gas-phase reaction [Al(OMe)3]2 → 2 Al(OMe)3
functional: PBE0-D3(BJ)
remark: not checked against measurements
ΔH_diss(298 K): 264.0 kJ mol⁻¹
reaction entropy ΔSr (298 K, 1 bar): 191 J/(mol K)

gas-phase reaction Nb2I10 → 2 NbI5
functional: RPBE//PBE0-D3(BJ)
remark: not checked against measurements
dissociation enthalpy ΔH_diss at 298 K: -32.3 kJ mol⁻¹

gas-phase reaction [InMe2F]2 → 2 InMe2F
functional: CCSD(T)//PBE0-D3(BJ)
ΔH_diss(298 K): 195.4 kJ mol⁻¹

gas-phase reaction [ScMe3]2 → 2 ScMe3
functional: ωB97M(2)//PBE0-D3(BJ)
remark: not checked against measurements
ΔH_diss(298 K): 224.4 kJ mol⁻¹

gas-phase reaction Mn2(CO)10 → 2 Mn(CO)5
functional: r2SCAN-D4//PBE0-D3(BJ)
remark: not checked against measurements; the dimer is a loose pair
ΔH_diss(298 K): 158.8 kJ mol⁻¹

gas-phase reaction [GaMe2F]2 → 2 GaMe2F
functional: r2SCAN-D4//PBE0-D3(BJ)
ΔH_diss(298 K): 164.3 kJ mol⁻¹

gas-phase reaction [AlH2Et]2 → 2 AlH2Et
functional: ωB97M-V//PBE0-D3(BJ)
remark: not checked against measurements
ΔH_diss(298 K): 142.8 kJ mol⁻¹
Gibbs energy change on reaction at 298 K and 1 bar: 86 kJ mol⁻¹
Gibbs energy change on reaction at 500 K and 1 bar: 45 kJ mol⁻¹
Gibbs energy change on reaction at 700 K and 1 bar: 5 kJ mol⁻¹

gas-phase reaction [GaH2(SH)]2 → 2 GaH2(SH)
functional: PBE0-D3(BJ)
remark: not checked against measurements
ΔH_diss(298 K): 129.4 kJ mol⁻¹
reaction entropy ΔSr (298 K, 1 bar): 181 J/(mol K)

the gas-phase reaction [Sn(OiPr)2]2 → 2 Sn(OiPr)2
functional: r2SCAN-D4//PBE0-D3(BJ)
remark: not checked against measurements
ΔH_diss(298 K): 164.1 kJ mol⁻¹

gas-phase reaction [Li(OtBu)]2 → 2 Li(OtBu)
functional: CCSD(T)//PBE0-D3(BJ)
remark: not checked against measurements
ΔH_diss(298 K): 240.1 kJ mol⁻¹

gas-phase reaction [V(vinyl)4]2 → 2 V(vinyl)4
functional: r2SCAN-D4//PBE0-D3(BJ)
remark: not checked against measurements; a ground state's spin is unsure; a species has a lower, rearranged form
ΔH_diss(298 K): 58.4 kJ mol⁻¹

the gas-phase reaction [ZnClBr]2 → 2 ZnClBr
functional: CCSD(T)//PBE0-D3(BJ)
remark: not checked against measurements
ΔH_diss(298 K): 90.6 kJ mol⁻¹

gas-phase reaction [V(CF3)4]2 → 2 V(CF3)4
functional: PBE0-D3(BJ)
remark: not checked against measurements; a ground state's spin is unsure
ΔH_diss(298 K): -12.8 kJ mol⁻¹
reaction entropy ΔSr (298 K, 1 bar): 218 J/(mol K)

the gas-phase reaction [YI3]2 → 2 YI3
functional: ωB97M(2)//PBE0-D3(BJ)
remark: not checked against measurements
ΔH_diss(298 K): 205.3 kJ mol⁻¹

gas-phase reaction [Lu(NMe2)3]2 → 2 Lu(NMe2)3
functional: ωB97M-V//PBE0-D3(BJ)
remark: not checked against measurements
ΔH_diss(298 K): 279.6 kJ mol⁻¹
Gibbs energy change on reaction at 298 K and 1 bar: 221 kJ mol⁻¹
Gibbs energy change on reaction at 500 K and 1 bar: 179 kJ mol⁻¹
Gibbs energy change on reaction at 700 K and 1 bar: 138 kJ mol⁻¹

the gas-phase reaction Mo3F15 → 3 MoF5
functional: ωB97M(2)//PBE0-D3(BJ)
remark: not checked against measurements; a ground state's spin is unsure
dissociation enthalpy ΔH_diss at 298 K: 254.1 kJ mol⁻¹

gas-phase reaction [AlH3]2 → 2 AlH3
functional: CCSD(T)//PBE0-D3(BJ)
remark: not checked against measurements
ΔH_diss(298 K): 145.0 kJ mol⁻¹

gas-phase reaction [MoF5]2 → 2 MoF5
functional: ωB97M(2)//PBE0-D3(BJ)
remark: not checked against measurements; a ground state's spin is unsure
ΔH_diss(298 K): 128.0 kJ mol⁻¹

the gas-phase reaction Cu2(Me-amd)2 → 2 Cu(Me-amd), Me-amd: N,N'-dimethylacetamidinate
functional: r2SCAN-D4//PBE0-D3(BJ)
remark: not checked against measurements
dissociation enthalpy ΔH_diss at 298 K: 461.8 kJ mol⁻¹

the gas-phase reaction [Sr(NH2)2]2 → 2 Sr(NH2)2
functional: ωB97M(2)//PBE0-D3(BJ)
remark: not checked against measurements
ΔH_diss(298 K): 291.8 kJ mol⁻¹

the gas-phase reaction [BiF3]2 → 2 BiF3
functional: ωB97M(2)//PBE0-D3(BJ)
remark: not checked against measurements
ΔH_diss(298 K): 76.7 kJ mol⁻¹

gas-phase reaction Al2I6 → 2 AlI3
functional: CCSD(T)//PBE0-D3(BJ)
remark: not checked against measurements
dissociation enthalpy ΔH_diss at 298 K: 102.3 kJ mol⁻¹

gas-phase reaction [PbI2]2 → 2 PbI2
functional: ωB97M(2)//PBE0-D3(BJ)
remark: not checked against measurements
ΔH_diss(298 K): 117.4 kJ mol⁻¹

gas-phase reaction [HfPh4]2 → 2 HfPh4
functional: r2SCAN-D4//PBE0-D3(BJ)
remark: not checked against measurements
ΔH_diss(298 K): 69.2 kJ mol⁻¹

gas-phase reaction [Sr(OMe)2]2 → 2 Sr(OMe)2
functional: r2SCAN-D4//PBE0-D3(BJ)
remark: not checked against measurements
ΔH_diss(298 K): 226.9 kJ mol⁻¹

gas-phase reaction Ta2I10 → 2 TaI5
functional: PBE0-D3(BJ)
remark: not checked against measurements
dissociation enthalpy ΔH_diss at 298 K: 76.1 kJ mol⁻¹
reaction entropy ΔS at T = 298 K and p = 1 bar: 205 J/(mol K)

the gas-phase reaction [InF]2 → 2 InF
functional: CCSD(T)//PBE0-D3(BJ)
ΔH_diss(298 K): 134.5 kJ mol⁻¹

gas-phase reaction [Al(SiMe3)3]2 → 2 Al(SiMe3)3
functional: ωB97M-V//PBE0-D3(BJ)
remark: not checked against measurements
ΔH_diss(298 K): 134.4 kJ mol⁻¹
Gibbs energy change on reaction at 298 K and 1 bar: 42 kJ mol⁻¹
Gibbs energy change on reaction at 500 K and 1 bar: -18 kJ mol⁻¹
Gibbs energy change on reaction at 700 K and 1 bar: -75 kJ mol⁻¹

gas-phase reaction [ZnCl(NH2)]2 → 2 ZnCl(NH2)
functional: PBE0-D3(BJ)
remark: not checked against measurements
ΔH_diss(298 K): 164.2 kJ mol⁻¹
reaction entropy ΔSr (298 K, 1 bar): 185 J/(mol K)

the gas-phase reaction [Y(NHtBu)3]2 → 2 Y(NHtBu)3
functional: ωB97M(2)//PBE0-D3(BJ)
remark: not checked against measurements
ΔH_diss(298 K): 255.4 kJ mol⁻¹

the gas-phase reaction [B(tBu)3]2 → 2 B(tBu)3
functional: ωB97M-V//PBE0-D3(BJ)
remark: not checked against measurements; the dimer is a loose pair
ΔH_diss(298 K): 20.8 kJ mol⁻¹
Gibbs energy change on reaction at 298 K and 1 bar: -34 kJ mol⁻¹
Gibbs energy change on reaction at 500 K and 1 bar: -76 kJ mol⁻¹
Gibbs energy change on reaction at 700 K and 1 bar: -118 kJ mol⁻¹

gas-phase reaction [Y(SH)3]2 → 2 Y(SH)3
functional: r2SCAN-D4//PBE0-D3(BJ)
remark: not checked against measurements
ΔH_diss(298 K): 260.3 kJ mol⁻¹